We ran PBEsol on KGaGeBrCl5 (P1) and found that its isotropic shear modulus μ (Hill approximation) is 5.82 GPa, its aggregate Young's modulus Y (VRH) is 15.42 GPa, its Poisson's ratio from the Hill-averaged bulk and shear moduli is 0.325, its longitudinal sound speed in the polycrystalline material is 2.817 km/s and its speed of sound (shear waves, polycrystal) is 1.435 km/s.
When ordered Ga₀.₅Al₀.₅P₀.₅Sb₀.₅ (P3m1, trigonal) is calculated with PBEsol, the isotropic shear modulus μ (Hill approximation) is 36.79 GPa, the aggregate Young's modulus Y (VRH) is 93.12 GPa, the elastic stiffness constant C11 is 122.0 GPa, the elastic stiffness constant C12 is 43.93 GPa and the elastic stiffness constant C13 is 31.04 GPa.
When AgInSe₂O₈ (C2/m, monoclinic) is calculated with PBEsol, the isotropic shear modulus μ (Hill approximation) is 19.54 GPa, the aggregate Young's modulus Y (VRH) is 50.28 GPa, the Poisson's ratio from the Hill-averaged bulk and shear moduli is 0.287, the longitudinal sound speed in the polycrystalline material is 3.695 km/s and the speed of sound (shear waves, polycrystal) is 2.020 km/s.
We ran MACE-MPA-0 (machine-learned potential) on CaB₂GeO₆ (R-3, rhombohedral) and found that its isotropic shear modulus μ (Hill approximation) is 68.15 GPa, its aggregate Young's modulus Y (VRH) is 172.8 GPa, its elastic stiffness constant C11 is 301.4 GPa, its elastic stiffness constant C12 is 82.96 GPa, its elastic stiffness constant C13 is 67.71 GPa and its elastic stiffness constant C33 is 147.6 GPa.
We ran PBEsol on TlSnGaF₆ (P3, trigonal) and found that its isotropic shear modulus μ (Hill approximation) is 9.59 GPa, its aggregate Young's modulus Y (VRH) is 24.20 GPa, its elastic stiffness constant C11 is 46.06 GPa, its elastic stiffness constant C12 is 28.11 GPa and its elastic stiffness constant C13 is 6.84 GPa.
When Hg₃S₂Se (Cmc2₁, orthorhombic) is calculated with PET-OMat-S+D3(BJ) (machine-learned potential), the isotropic shear modulus μ (Hill approximation) is 14.08 GPa, the aggregate Young's modulus Y (VRH) is 38.76 GPa, the Poisson's ratio from the Hill-averaged bulk and shear moduli is 0.376, the longitudinal sound speed in the polycrystalline material is 3.054 km/s, the speed of sound (shear waves, polycrystal) is 1.361 km/s and the elastic Debye temperature θD is 152.2 K.
When AlSnS₂ (I4/mcm, tetragonal) is calculated with MACE-MPA-0 (machine-learned potential), the isotropic shear modulus μ (Hill approximation) is 16.86 GPa, the aggregate Young's modulus Y (VRH) is 43.37 GPa, the elastic stiffness constant C11 is 68.59 GPa, the elastic stiffness constant C12 is 29.78 GPa, the elastic stiffness constant C13 is 3.19 GPa and the elastic stiffness constant C33 is 95.27 GPa.
When RbKSe (F-43m, cubic) is calculated with PBEsol, the isotropic shear modulus μ (Hill approximation) is 7.41 GPa, the aggregate Young's modulus Y (VRH) is 19.30 GPa, the elastic stiffness constant C11 is 28.50 GPa, the elastic stiffness constant C12 is 10.25 GPa and the elastic stiffness constant C44 is 6.44 GPa.
We ran rev-vdW-DF2 on SrRh₃Ga₂ (P6/mmm, hexagonal) and found that its isotropic shear modulus μ (Hill approximation) is 64.05 GPa, its aggregate Young's modulus Y (VRH) is 165.0 GPa, its elastic stiffness constant C11 is 197.2 GPa, its elastic stiffness constant C12 is 66.01 GPa, its elastic stiffness constant C13 is 107.2 GPa and its elastic stiffness constant C33 is 227.7 GPa.
When Cu2SiSe2Te (Imm2) is calculated with PBEsol, the isotropic shear modulus μ (Hill approximation) is 29.94 GPa, the aggregate Young's modulus Y (VRH) is 78.71 GPa, the Poisson's ratio from the Hill-averaged bulk and shear moduli is 0.314, the longitudinal sound speed in the polycrystalline material is 4.455 km/s, the speed of sound (shear waves, polycrystal) is 2.319 km/s and the elastic Debye temperature θD is 276.1 K.
We ran PET-OMAD-S (machine-learned potential) on ZrTi₄HfN₆ (P3m1, trigonal) and found that its isotropic shear modulus μ (Hill approximation) is 148.5 GPa, its aggregate Young's modulus Y (VRH) is 372.8 GPa, its elastic stiffness constant C11 is 435.7 GPa, its elastic stiffness constant C12 is 131.8 GPa, its elastic stiffness constant C13 is 187.1 GPa and its elastic stiffness constant C33 is 401.4 GPa.
We ran PET-MAD-S 1.6 (machine-learned potential) on BaPt₃B₂ (P6/mmm, hexagonal) and found that its isotropic shear modulus μ (Hill approximation) is 61.59 GPa, its aggregate Young's modulus Y (VRH) is 164.6 GPa, its elastic stiffness constant C11 is 248.1 GPa, its elastic stiffness constant C12 is 128.7 GPa, its elastic stiffness constant C13 is 123.7 GPa and its elastic stiffness constant C33 is 254.9 GPa.
When Fe₃Pt₆MnNi₂ (C2/m, monoclinic) is calculated with MACE-MPA-0 (machine-learned potential) (remark: not the ground state), the isotropic shear modulus μ (Hill approximation) is 79.04 GPa, the aggregate Young's modulus Y (VRH) is 209.1 GPa, the max. Γ phonon freq. (computed cell) is 233.1 1/cm, the excess enthalpy over a mechanical mixture of Cmmm FePt₂Ni and Cmmm FePt₂Mn is -16.86 meV/atom, the Poisson's ratio from the Hill-averaged bulk and shear moduli is 0.323 and the longitudinal sound speed in the polycrystalline material is 4.493 km/s.
When NaC₂O₂ (C2/m, monoclinic) is calculated with r2SCAN, the isotropic shear modulus μ (Hill approximation) is 13.19 GPa, the aggregate Young's modulus Y (VRH) is 35.01 GPa, the Poisson's ratio from the Hill-averaged bulk and shear moduli is 0.327, the longitudinal sound speed in the polycrystalline material is 4.913 km/s and the speed of sound (shear waves, polycrystal) is 2.491 km/s.
When Ca₂Sn₃Al (Cm, monoclinic) is calculated with MACE-MPA-0 (machine-learned potential), the isotropic shear modulus μ (Hill approximation) is 13.07 GPa, the aggregate Young's modulus Y (VRH) is 35.48 GPa, the Poisson's ratio from the Hill-averaged bulk and shear moduli is 0.358, the longitudinal sound speed in the polycrystalline material is 3.557 km/s, the speed of sound (shear waves, polycrystal) is 1.674 km/s and the elastic Debye temperature θD is 185.8 K.
When MoRh₂Al₃ (P4/mmm, tetragonal) is calculated with PET-OMAD-S (machine-learned potential), the isotropic shear modulus μ (Hill approximation) is 84.95 GPa, the aggregate Young's modulus Y (VRH) is 221.6 GPa, the elastic stiffness constant C11 is 275.0 GPa, the elastic stiffness constant C12 is 168.8 GPa, the elastic stiffness constant C13 is 138.5 GPa and the elastic stiffness constant C33 is 259.4 GPa.
When TiVSi (P4/nmm, tetragonal) is calculated with MACE-MPA-0 (machine-learned potential) (remark: doubtful: the cell is unstable against strain in DFT), the isotropic shear modulus μ (Hill approximation) is 53.03 GPa, the aggregate Young's modulus Y (VRH) is 141.1 GPa, the elastic stiffness constant C11 is 168.8 GPa, the elastic stiffness constant C12 is 161.8 GPa, the elastic stiffness constant C13 is 70.46 GPa and the elastic stiffness constant C33 is 306.1 GPa.
We ran PET-OMAD-S (machine-learned potential) on Al₃PAs₂ (Imm2, orthorhombic) and found that its isotropic shear modulus μ (Hill approximation) is 37.41 GPa, its aggregate Young's modulus Y (VRH) is 95.68 GPa, its Poisson's ratio from the Hill-averaged bulk and shear moduli is 0.279, its hardness (Vickers, empirical estimate) is 5.649 GPa, its longitudinal sound speed in the polycrystalline material is 6.090 km/s and its speed of sound (shear waves, polycrystal) is 3.373 km/s.
We ran PET-MAD-S 1.6 (machine-learned potential) on BaIn₂Se₂Te₂ (Cccm, orthorhombic) and found that its isotropic shear modulus μ (Hill approximation) is 11.44 GPa, its aggregate Young's modulus Y (VRH) is 29.45 GPa, its max. Γ phonon freq. (computed cell) is 222.0 1/cm, its Poisson's ratio from the Hill-averaged bulk and shear moduli is 0.287, its longitudinal sound speed in the polycrystalline material is 2.717 km/s and its speed of sound (shear waves, polycrystal) is 1.485 km/s.
When AgAlGeSe₃S (P1, triclinic) is calculated with MACE-MPA-0 (machine-learned potential), the isotropic shear modulus μ (Hill approximation) is 15.03 GPa, the aggregate Young's modulus Y (VRH) is 38.80 GPa, the max. Γ phonon freq. (computed cell) is 382.5 1/cm, the excess enthalpy over a mechanical mixture of I-4 AgAlGeSe₄ and I-4 AgAlGeS₄ is 5.602 meV/atom, the Poisson's ratio from the Hill-averaged bulk and shear moduli is 0.291 and the longitudinal sound speed in the polycrystalline material is 3.381 km/s.
When Li₄Mg₂Cd₂Bi₃Sb (Fmm2, orthorhombic) is calculated with PET-MAD-S 1.6 (machine-learned potential), the isotropic shear modulus μ (Hill approximation) is 23.47 GPa, the aggregate Young's modulus Y (VRH) is 58.17 GPa, the max. Γ phonon freq. (computed cell) is 306.5 1/cm, the excess enthalpy over a mechanical mixture of P-4m2 Li₂MgCdBi₂ and P-4m2 Li₂MgCdSb₂ is -0.165 meV/atom, the Poisson's ratio from the Hill-averaged bulk and shear moduli is 0.239 and the longitudinal sound speed in the polycrystalline material is 3.496 km/s.
When CsIrO2 (R-3m) is calculated with SevenNet-l3i5 (machine-learned potential), the isotropic shear modulus μ (Hill approximation) is 51.21 GPa, the aggregate Young's modulus Y (VRH) is 134.0 GPa, the elastic stiffness constant C11 is 270.8 GPa, the elastic stiffness constant C12 is 111.0 GPa, the elastic stiffness constant C13 is 53.61 GPa and the elastic stiffness constant C33 is 144.4 GPa.
We ran PET-MAD-S 1.6 (machine-learned potential) on HfZr2C2 (R-3m) and found that its isotropic shear modulus μ (Hill approximation) is 88.61 GPa, its aggregate Young's modulus Y (VRH) is 213.7 GPa, its elastic stiffness constant C11 is 290.6 GPa, its elastic stiffness constant C12 is 57.23 GPa, its elastic stiffness constant C13 is 40.14 GPa and its elastic stiffness constant C33 is 241.1 GPa.
When AsTeBr (P63mc) is calculated with PET-OMat-S+D3(BJ) (machine-learned potential), the isotropic shear modulus μ (Hill approximation) is 16.25 GPa, the aggregate Young's modulus Y (VRH) is 39.97 GPa, the elastic stiffness constant C11 is 62.79 GPa, the elastic stiffness constant C12 is 20.41 GPa, the elastic stiffness constant C13 is 10.16 GPa and the elastic stiffness constant C33 is 31.45 GPa.